First-principles data

When Si(110)-H surface with 9.6 nm⁻² of additional adsorbed H on top of one H per top Si atom (1.25 nm² cell) is calculated with r²SCAN+rVV10 (remark: a rebuilt layer, which a real surface needn't reach; from a provisional projection), the average ICOHP of the intact Si–Si back bonds before surface modification, for a lifted surface Si that binds 1 added H is -5.58 eV and the bond-averaged ICOHP of the back bonds to Si left intact by the modification (modified surface, outwardly displaced surface Si bound to 1 added H) is -5.59 eV.
When a Zn atom (neighbours O at 1.91, 1.93, 2.07 and 2.08 Å; nearest metal Ga at 2.81 Å; 3.98 Å from the defect) at interstitial H (charge 0; as H on metal; nearest metals Zn at 1.7 Å, In at 2.4 Å, Zn at 2.7 Å, Zn at 3.0 Å and Zn at 3.8 Å) in amorphous InGaZnO4 of low density (5.53 g/cm³) is calculated with LAK on r²SCAN geometries (remark: a learned potential made the glass; the structure isn't a minimum in HSE06; the isotropic part lacks core polarization; this form is never the stable one in HSE06), the isotropic ⁶⁷Zn hyperfine coupling constant is 9.1 MHz, the zinc-67 principal hyperfine parameter A of smallest magnitude is 7.0 MHz, the ⁶⁷Zn HFC tensor principal value of intermediate magnitude is 8.7 MHz and the largest-magnitude principal component of the zinc-67 hyperfine interaction is 11.7 MHz.
When RuO4 adsorbed on a full inhibitor layer of octylphosphonic acid (bound by OctPO3H2 + OH* → PC8H18O3* + H2O; 4.1 per nm²) on a-SiO2 with a surface OH coverage of 4.1 per nm² (1.45 nm² cell, gas at 10 Pa) is calculated with transition-state theory on rev-vdW-DF2//r²SCAN+rVV10 (remark: not checked against measurements; one patch of a glass that a learned potential made; the slab has a lower form; with estimated vibrations), the log10(equilibrium coverage) of the molecularly adsorbed species at 250 °C, as a fraction of sites and with reactions neglected is -7.4.
We ran ωB97M-V/SMD//B3LYP-D4 on the aqueous cleavage of the P-O bond of [P(O)(OH)2-OP(O)2(OH)]⁻ by water (3 further explicit waters, in pure water, an alternative to the lowest path found, dissociative path) (remark: this method missed its lab check; rough, as a constrained structure stands in for a saddle) and found that its free energy of activation ΔG_act (25 °C, max. rise from reactants or any prior minimum) is 122.2 kJ mol⁻¹.
We ran a mean-field microkinetic model on optB88-vdW//rev-vdW-DF2 (worse than guessing on published processes) on thermal ALD of Mo on Mo(321) from Mo(CO)6, then O2 (doses: 10 Pa for 2 s then 100 Pa for 10 s, with 5 s purges) (remark: this model missed its lab check; every site acts as a step edge in the model; the model has no sink for the precursor's carbon, so any that stays limits growth; saturation is unsure, as dense layers rebuild the surface; unlimited, CVD-like growth from an endless supply of gas, with solid C favoured; the precursor alone deposits more if its residues can form a compound) and found that its net areal density of Mo atoms added per cycle at 200 °C is 1100 atoms/nm².
We ran r²SCAN+rVV10 on GaN(0001) with 75% of the surface Ga atoms terminated by OH and 25% by H2O, after adsorption of 3.8 HF/nm² (1.05 nm² cell) (remark: a rebuilt layer, which a real surface needn't reach; the polar slab has an unscreened field; the starting surface has a lower form) and found that its avg. Bader partial charge, added H on 1 N is 0.41 e and its r(H-N), average bond length for added H atoms bonded to 1 N is 1.023 Å.
We ran HSE06 on LuOsB2 in No. 62 (r2SCAN structure, axes b < a < c) and found that its product of bulk resistivity and electron mean free path for current along a, with constant mean free path is 35.9 ×10⁻¹⁶ Ω m², its b-axis ρ₀λ figure of merit in the constant-mean-free-path approximation is 42.4 ×10⁻¹⁶ Ω m², its (ρ₀λ)_c, constant mean free path is 43.7 ×10⁻¹⁶ Ω m² and its ρλ (constant λ, from direction-averaged σ) is 40.4 ×10⁻¹⁶ Ω m².
We ran PBEsol on GaN in the flat-layer P6_3/mmc-type hexagonal structure (planarity imposed), 8.33% of cation sites occupied by Lu (clamped to the wurtzite phase's (0001) plane at -2% biaxial strain, one quasi-random Ga44Lu4N48 cell) (remark: not checked against measurements) and found that its lattice constant a is 3.161 Å and its c lattice parameter is 5.643 Å.
We ran rev-vdW-DF2 on the reaction CH3C(CH2)NC* → CH2C(CH2)NC* + H* on Ni/Si-terminated NiSi(111) (remark: not checked against measurements; the surface itself rearranges) and found that its reaction energy at infinite separation of the adsorbed species is 0.11 eV.
When an extra Ir atom in amorphous Ti47N33O20 (relaxed from the largest voids, mean over sites) is calculated with PBEsol on r²SCAN geometries (remark: the same calculation in r2SCAN missed its lab check; a learned potential made the glass; other atoms move most in some hops; single hops understate the barrier to diffusion), the energy barrier of the most facile single hop is 1.61 eV and the E_sol(TS) of the lowest-barrier hop, ref. bulk Ir is 2.77 eV.
When the gas-phase reaction SiH(OMe)3 → Si(OMe)3 + H is calculated with a collision-limit estimate on PBE0-D3(BJ) (remark: not checked against measurements), the upper-limit estimate of log10(k_∞ / s⁻¹) at T = 200 °C is -26.1, the upper-limit estimate of log10(k_∞ / s⁻¹) at T = 300 °C is -18.7 and the upper-limit estimate of log10(k_∞ / s⁻¹) at T = 400 °C is -13.4.
We ran rev-vdW-DF2//r²SCAN+rVV10 on the etch step (*N)SiF3 + HF(g) + NH3(g) → *NH + NH3(g) + SiF4(g) (HF breaking the last Si-N back bond, with NH3 as the proton's relay; once the site has reacted with 2 HF) on (0001) face of beta-Si3N4 carrying 6.0 OH and 6.0 NH groups per square nanometer (1.50 nm² cell) (remark: not checked against measurements; the surface is metastable, as it has a lower form) and found that its E(separated products) − E(separated reactants) is -0.58 eV, its overall reaction energy at the best site identified (reactants and products both separated) is -0.70 eV, its relative energy of the adsorbed product state (separated reactants = 0) is -1.48 eV and its E(both gaseous products desorbed) − E(both adsorbed) is 0.90 eV.
When Mo(NH)(CO) adsorbed on Mo/N-terminated β-Mo2N(001) is calculated with rev-vdW-DF2, the net atoms-in-molecules (AIM) charge of the adsorbate is -1.04 e, the Δφ on adsorption at 1.08 nm² per adsorbate is -0.17 eV and the maximum harmonic vibrational wavenumber of the adsorbate is 3378 1/cm.
When SiCl4 on clean α-Al2O3(1-102) (coverage 0.82 per nm², intact) is calculated with RPBE-D3//r²SCAN+rVV10 (remark: not checked against measurements; a bond of the surface opens), the adsorption energy, defined as E(adsorbate/surface) − E(surface) − E(free adsorbate) is -1.68 eV.
When the reaction CH3C(C)CC(CH)CH2* → CH2C(C)CC(CH)CH2* + H* on Ru(10-15) is calculated with r²SCAN+rVV10//rev-vdW-DF2 (remark: not checked against measurements), the reaction energy at infinite separation of the adsorbed species is -0.49 eV.
When a shorted capacitor of polar (Pca21) Hf0.5Zr0.5O2 (001) between Zr-ended ZrB2(0001) electrodes (8 cation planes thick, ordered alloy, AlB2-type ZrB2 strained to fit the film, abrupt single-domain model, polarization counted from cubic fluorite) is calculated with r²SCAN+rVV10 (remark: not checked against measurements), the lowest eigenvalue of the in-plane strain tensor of the electrode matched to the film (tension positive) is -4.6 % and the higher principal misfit strain in the electrode fitted to the film (+ tensile, − compressive) is -4.3 %.
We ran r²SCAN+rVV10 on the reaction Si-CH3 + H2O → Si-OH + CH4 of one molecule with one Si-CH3 bond in hydrogenated amorphous silicon carbide (SiC:H) with 42% H (modelled as Si40C44H60) (at one 1.88 Å bond picked as typical, with the attacked Si bonded to 1 H and 3 C, and the leaving C to 3 H and 1 Si at angles of 109°, 111° and 115° to the bond) (remark: this method missed its lab check on reaction energies; the glass is a bond-switching model) and found that its Gibbs free energy of reaction at 25 °C with the byproduct released to the gas phase and each gas at 1 bar is -1.28 eV, its Gibbs free energy of reaction at 400 °C with the byproduct released to the gas phase and each gas at 1 bar is -1.24 eV and its Gibbs free energy of reaction at 900 °C with the byproduct released to the gas phase and each gas at 1 bar is -1.18 eV.
When the He–Os pair (neutral atoms, isolated) (lowest electronic state found, spin-unrestricted) is calculated with scalar-relativistic MP2 (remark: unlike r2SCAN's), the net number of unpaired electrons at 0.8 Å is 2, the net number of unpaired electrons at 0.9 Å is 2, the net number of unpaired electrons at 1 Å is 2, the net number of unpaired electrons at 1.1 Å is 2, the net number of unpaired electrons at 1.2 Å is 2 and the net number of unpaired electrons at 1.6 Å is 4.
When HOCl-induced Ge–Ge bond oxidation in a Ge(GeH3)(OH)2-GeH3 cluster modeling elemental Ge under aqueous conditions (3 further explicit waters, etchant at 1 mol/L, multistep oxidation) is calculated with LC-ωPBE-D3(BJ)/SMD//B3LYP-D4 (remark: this method missed its lab check), the ΔG(separated reactants → reactant complex) at 25 °C is 13.5 kJ mol⁻¹, the ΔG_TS1 vs. isolated reactants (Ge–O bond making plus 3 H transfers, T = 25 °C) is 76.1 kJ mol⁻¹, the ΔG of the adduct intermediate with respect to the separate reactants at 25 °C is 25.9 kJ mol⁻¹, the Gibbs energy of the second transition state relative to the separated reactants (Ge-O forms, Ge-Ge breaks and O-Cl breaks, 25 °C) is 131.1 kJ/mol and the ΔG of the product complex vs. separated reactants (25 °C) is -296.2 kJ mol⁻¹.
When the oxidation of the Ge-Si bond in the SiGe cluster model GeH(SiH3)(OH)-SiH3 by aqueous peracetic acid (3 further explicit waters, etchant at 1 mol/L, multistep oxidation) is calculated with B3LYP-D4/C-PCM (remark: this method missed its lab check; ωB97M-V's barriers for Ge and SiGe are far above those from measured etch rates), the Gibbs energy change at 25 °C on going from the structure at the foot of the ωB97M-V barrier to the one at its top is 66.4 kJ mol⁻¹.
When Cu_Ga in zinc-blende GaP in No. 216 (charge -2, no free-carrier scattering, 1e20 defects/cm³) is calculated with r²SCAN + T-matrix and Boltzmann transport (remark: this method missed its lab check on dopants that give free carriers; the defect's scattering is probably a little low; the change in the bonds probably reaches beyond the atoms calculated), the lattice thermal conductivity (LTC) at T = 200 K is 130 W m⁻¹ K⁻¹, the lattice thermal conductivity (LTC) at T = 400 K is 61.5 W m⁻¹ K⁻¹ and the lattice thermal conductivity (LTC) at T = 600 K is 38.6 W m⁻¹ K⁻¹.
We ran RPBE//r²SCAN+rVV10 on the reaction O-H* + ZrCl4 → O-ZrCl3* + HCl (first ligand exchange) on hydroxylated monoclinic HfO2(001), with 7.6 bridging OH per nm² (1.06 nm² cell) (remark: not checked against measurements) and found that its reactant adsorption energy (negative if bound) is -0.56 eV, its E(separated products) − E(separated reactants) is 0.13 eV, its energy of the separated products relative to the separated reactants for the best site identified is -0.50 eV, its relative energy of the adsorbed product state before desorption (separated reactants = 0) is 0.18 eV and its energy of desorption of the volatile reaction product is -0.05 eV.
When wurtzite AlN alloyed with Mg and Ta at 25% and 12.5% of the cation sites, respectively ((0001) film at +1% biaxial strain, one quasi-random Al30Mg12Ta6N48 cell, uniform polarization reversal through the layered hexagonal structure) is calculated with r²SCAN+rVV10 (remark: not checked against measurements), the switching barrier E_b is 161.3 meV per formula unit, the E_reversed − E_initial (dopants fixed in place) is -0.6 meV per formula unit and the P_sp (half the switching charge along c) is 116.5 μC/cm².
When wurtzite AlN with Zn on 16.7% of the cation sites and Ge on 16.7% of the cation sites (stress-free, one quasi-random Al32Zn8Ge8N48 cell) is calculated with r²SCAN+rVV10 (remark: this method missed its lab check), the square of the thickness-mode electromechanical coupling factor k_t is 3.6 %.
We ran r²SCAN+rVV10 on the reaction Si2H6(g) → SiH3* + SiH3* (dissociative adsorption) at two neighbouring rebonded atoms at a step's foot (bare Ge and bare Ge) on otherwise hydrogen-covered silicon (001)-(2×1) surface with SB steps in the rebonded configuration (4.73 nm² cell) (remark: not checked against measurements) and found that its adsorption energy before reaction (negative if bound) is -0.44 eV and its reaction energy ΔE, separated reactants → product is -2.35 eV.
We ran r²SCAN+rVV10 on wurtzite-structure ZnO with 41.7% of its cation sites occupied by Cd (stress-free, one quasi-random Zn28Cd20O48 cell, uniform polarization reversal through the layered hexagonal structure) and found that its anion switching displacement relative to the cations (mean) is 1.261 Å and its effective charge of an anion over its travel is -2.00 e.
When Ir_C in 3C-SiC in No. 216 is calculated with HSE06 + a hydrogenic model with r²SCAN's band mass (remark: spin-orbit coupling matters here, and is left out; less sure for a partly filled d or f shell), the charge-state transition level (0/1+) referenced to the VBM is 2.19 eV and the donor ionization energy (0/1+) is 0.04 eV.
We ran B2GP-PLYP-D3(BJ)//ωB97X-D3(BJ) on the gas-phase dissociative ionization e⁻ + Mo(OMe) → Mo + OCH3⁺ (rearranged) + 2 e⁻ (remark: not checked against measurements) and found that its E_th (thermochemical, 0 K) is 10.31 eV.
When vacancy-assisted diffusion of substitutional Mg on Rh sites in face-centered cubic Rh (path: the lowest for long-range travel) is calculated with r2SCAN, the E_m is 1.91 eV.
When the aqueous [GeCl6]²⁻ ion (octahedral, singlet) is calculated with ωB97M-V/SMD//B3LYP-D4 with 12 explicit outer waters, the total charge on the outer waters from IAO population analysis is -0.35 e.
When an O vacancy in amorphous In-Ga-Zn oxide (In:Ga:Zn = 2:1:1) is calculated with HSE06 (relaxed in HSE06) (remark: a learned potential made the glass; probably too shallow; leaves out levels buried in the valence band; some of its traps are shallow in r2SCAN, and may ionise in a larger cell), the inter-site standard deviation of the occupied defect-state Kohn-Sham eigenvalue, charge 0 is 0.31 eV.
When the Ne–Br pair (neutral atoms, isolated) (lowest electronic state found, head-on collision, by centre-of-mass energy) is calculated with scalar-relativistic MP2 (remark: not checked against measurements), the classical turning point at 1 eV is 2.089 Å, the classical turning point at 3 eV is 1.793 Å, the classical turning point at 10 eV is 1.454 Å, the classical turning point at 30 eV is 1.148 Å, the classical turning point at 100 eV is 0.879 Å and the classical turning point at 300 eV is 0.667 Å.